Q: What does r2SCAN give for TiB2 (titanium diboride) [#191] (AlB2-type crystal, [2-1-10] tensile test, cell otherwise free to relax)?
A: The spacing of the B-B neighbours stretched most by the load at 12.5% strain in tension is 1.910 angstrom, the spacing of the B-B neighbours stretched most by the load at 15% strain in tension is 1.944 angstrom and the spacing of the B-B neighbours stretched most by the load at 17.5% strain in tension is 1.978 angstrom.